DFT (r2SCAN) run on amorphous Ga-Zn oxide (Ga:Zn = 2:1), Ga atom (bonded to 4 O; 3.51 Å from the defect) at an O vacancy (charge 0; the missing O was bonded to 2 Ga and 1 Zn; nearest metals Zn at 1.3 Å, Ga at 1.6 Å, Ga at 2.8 Å, Ga at 3.2 Å and Ga at 3.5 Å) (remark: such values missed their lab check; a learned potential made the glass; includes a lasting rearrangement of the glass) finished: ⁷¹Ga quadrupole coupling constant (C_Q) = 28.6 MHz, asymmetry parameter η of the electric field gradient tensor = 0.70
binary-encounter-Bethe (BEB) theory on G0W0 levels//ωB97X-D3(BJ) run on gaseous BH2(OH), name: hydroxyborane (remark: not checked against measurements) finished: electron-impact total ionization cross section (TICS) at 200 eV = 3.62 Å², electron-impact total ionization cross section (TICS) at 500 eV = 2.19 Å², electron-impact total ionization cross section (TICS) at 1000 eV = 1.34 Å²
transition-state theory on RPBE with r2SCAN+rVV10's prefactor run on Rh monomer at an A step (square microfacet) on Au(111) (remark: the same calculation in r2SCAN+rVV10 missed its lab check on barriers; the adatom is metastable, as it's lower once it enters or rearranges the surface) finished: hop frequency per pathway on the terrace at 25 °C = 2.2e+09 s⁻¹, hop frequency per pathway on the terrace at 100 °C = 8.5e+09 s⁻¹, hop frequency per pathway on the terrace at 250 °C = 4e+10 s⁻¹
hybrid DFT (HSE06) run on diamond-cubic germanium, C–S complex (C_Ge–S_Ge), at the measured lattice, charge +1, spin 1/2, about C3v symmetry, nucleus: C with 3 Ge at 1.99 to 2.00 Å, part of the defect and with the most spin finished: A_iso(¹³C) = 106 MHz, dipolar ¹³C hyperfine coupling constant T (A∥ = a_iso + 2T) = 58.5 MHz, integrated spin magnetization in the atom's Voronoi volume = 0.678 electrons, s contribution to the site's PAW-sphere spin magnetisation = 0.026 electrons, p-projected spin magnetization within the atom's PAW sphere = 0.338 electrons
RPBE-D3(0) on r2SCAN+rVV10 geometries run on one He atom on free-standing graphene with a trivacancy (remark: r2SCAN+rVV10 missed its lab check on the few such cases measured) finished: ΔE_ads in the physisorption well (negative when bound) = -0.027 eV
optB88-vdW//rev-vdW-DF2 run on RuCl2(CO)3* → RuCl2(CO)2* + CO* step on Al-terminated RuAl(100) already holding 5.6 CH3* per nm², 1.07 nm² cell (remark: the same calculation in rev-vdW-DF2 missed its lab check on clean surfaces' barriers; the layer rearranges into a higher form than its reference, and a lower one may exist; any barrier to entering the layer is left out) finished: transition-state energy referenced to the vapor-phase reactant = -1.87 eV
harmonic transition-state theory on rev-vdW-DF2 run on SiH3Cl* → SiH2Cl* + H* on Br-precovered, Si-terminated tetragonal MoSi2(112) (6.5 Br/nm²), 1.24 nm² cell (remark: this method missed its lab check on clean surfaces' barriers; the surface itself rearranges; the layer rearranges into a higher form than its reference, and a lower one may exist; the layer has a lower arrangement that the search missed; the barrier may be too high, as the path starts above the reactants' lowest state) finished: log10 kb (s⁻¹ per site, unit coverages) at 300 °C = 4.5
RPBE//rev-vdW-DF2 run on reaction 1/2 [ScI3]2(g) + 4 SiHCl3(g) → ScSi(s) + 3 SiCl3I(g) + 1/2 H2(g) + 3 HCl(g) (remark: this method missed its lab check, putting depositions too far uphill) finished: ΔE_elec of reaction = 3.93 eV, Gibbs free energy of reaction at 200 °C and 1 bar partial pressure of each gas = 2.76 eV, Gibbs free energy of reaction at 300 °C and 1 bar partial pressure of each gas = 2.54 eV, Gibbs free energy of reaction at 400 °C and 1 bar partial pressure of each gas = 2.31 eV